gaseous SiH2Cl2, name: dichlorosilane (DCS) by binary-encounter-Bethe (BEB) theory on G0W0 levels//ωB97X-D3(BJ) (remark: not checked against measurements) → electron kinetic energy at the ionisation cross-section peak (E_peak) 67 eV
gaseous InF(OH)2, name: fluorodihydroxoindium by binary-encounter-Bethe (BEB) theory on G0W0 levels//ωB97X-D3(BJ) (remark: not checked against measurements) → electron kinetic energy at the ionisation cross-section peak (E_peak) 102 eV
gaseous PEt2, name: diethylphosphorus by binary-encounter-Bethe (BEB) theory on G0W0 levels//ωB97X-D3(BJ) (remark: not checked against measurements) → electron kinetic energy at the ionisation cross-section peak (E_peak) 67 eV
gaseous ZnCl2(C2H4), name: dichloro(ethylene)zinc by binary-encounter-Bethe (BEB) theory on G0W0 levels//ωB97X-D3(BJ) (remark: not checked against measurements) → electron kinetic energy at the ionisation cross-section peak (E_peak) 76 eV
gaseous GeH2(NH2), name: amidodihydridogermanium by binary-encounter-Bethe (BEB) theory on G0W0 levels//ωB97X-D3(BJ) (remark: not checked against measurements) → electron kinetic energy at the ionisation cross-section peak (E_peak) 63 eV
gaseous GeCl(NH2)3, name: triaminochlorogermane by binary-encounter-Bethe (BEB) theory on G0W0 levels//ωB97X-D3(BJ) (remark: not checked against measurements) → electron kinetic energy at the ionisation cross-section peak (E_peak) 72 eV
gaseous SbH(iPr)2, name: hydridodiisopropylantimony by binary-encounter-Bethe (BEB) theory on Hartree-Fock orbitals with an ωB97M-V threshold (remark: not checked against measurements) → electron kinetic energy at the ionisation cross-section peak (E_peak) 69 eV
gaseous SeS, name: selenium monosulfide by binary-encounter-Bethe (BEB) theory on G0W0 levels//ωB97X-D3(BJ) (remark: not checked against measurements) → electron kinetic energy at the ionisation cross-section peak (E_peak) 58 eV